DFT results

- SrCaAuAl (110) (Amm2), 7.8 Å film: GGA-PBEsol work function 3.16 eV
- YSc$_4$N$_5$ (100) (I4/m), 7.2 Å film: HSE calculated band gap 1.70 eV